α-cristobalite SiO2(101) with 4.9 single silanols per nm², etch step (*O)3SiF + CH2F2(g) → (*O)2SiF2 + *OCH2F (CH2F2 breaking the Si-O back bond), 1.63 nm² cell; rev-vdW-DF2//r2SCAN+rVV10 (remark: r2SCAN+rVV10 missed its lab check on barriers); activation barrier relative to the adsorbed state 2.58 eV; transition state energy with respect to the separated reactants 2.24 eV; reverse barrier 1.86 eV
Si(111) surface with its remaining dangling bonds terminated by H, reaction Ga(CH3)3(g) → Ga(CH3)2* + CH3* (dissociative adsorption) at two neighbouring top atoms (bare Si and bare Si), 1.15 nm² surface cell; r2SCAN+rVV10 (remark: this method missed its lab check on barriers; no saddle was found; the barrier from the intact adsorbed state is unknown); activation barrier from the start of the path 0.00 eV